Simulation summary

| formula | case | theory | remark | electron Schottky barrier height with polarization pointing away from the interface [eV] | electron SBH at the interface on the head side of the polarization vector [eV] | hole injection barrier at the electrode from which the polarization points away [eV] | hole barrier height for polarization directed toward the interface [eV] |
|---|---|---|---|---|---|---|---|
| (001)-oriented ferroelectric PbZr0.5Ti0.5O3 film (P4mm) sandwiched between short-circuited TiN(001) electrodes | 17 cation planes thick, ending in PbO, ordered alloy, rock-salt TiN strained to fit the film, abrupt single-domain model | HSE06 band edges on the r2SCAN+rVV10 line-up | this method missed its lab check; the electrode is strained by up to 5.5%; sensitive to spin; a band edge is near the Fermi level in r2SCAN+rVV10, so carriers may spill into the film; electrons in the film probably pin an interface's barrier | 0.31 | 0.92 | 3.22 | 2.61 |